First-principles data

Calculations on the (111) surface of rock-salt LuSe (Fm-3m) (ending in Se over Lu) with r²SCAN yield a work function φ of 4.79 eV. With PBE0, we obtain for S on O's site next to interstitial Na in α-quartz SiO2 (P3221) (remark: S_O–Na_i(+3) may not be converged; the host may rearrange around S_O–Na_i(+3); S_O(+2) may not be converged; the host may rearrange around S_O(+2)) a binding energy of the complex ((S(O)-Na(i))^{3+} from S(O)^{2+} + Na(i)^{+}, positive if bound) of -1.75 eV. With r²SCAN+rVV10, we obtain for the (0001) surface of Bi10Te3 (R-3m) (outermost layer Bi, subsurface Bi, Bi, Bi, Bi, Bi and Bi) a work function φ of 4.09 eV. Calculations on the (110) surface of In2SnSe (I-42d) (outermost layer In2SnSe, subsurface In2SnSe) with r²SCAN+rVV10 yield a surface energy of 0.49 J/m2.